Simulation summary

LAK on r2SCAN geometries gives a Zn atom (bonded to 5 O; 2.62 Å from the defect) at interstitial H (charge +1; as a hydroxyl; nearest metals Ga at 2.3 Å, In at 2.5 Å, Ga at 2.5 Å, Zn at 2.6 Å and Ga at 2.7 Å) in a-InGaZnO4 (cooling rate 270 K/ps) (remark: such values missed their lab check; a learned potential made the glass) a ⁶⁷Zn quadrupolar coupling constant C_Q of 21.0 MHz.